First-principles data

Calculations on interfacial N at coincident Mo(001)/TiN(001) (1 solute per 0.79 nm², 8:9 surface unit cell match, twist angle 45°, TiN strain -0.7% and -0.7%) with r2SCAN meta-GGA (remark: not checked against measurements; an idealized interface, with no sites tried inside the TiN) yield a bulk-to-free-surface segregation energy of an interstitial solute, bulk Mo to TiN fracture surface (negative ⇒ segregation favoured) of 0.28 eV.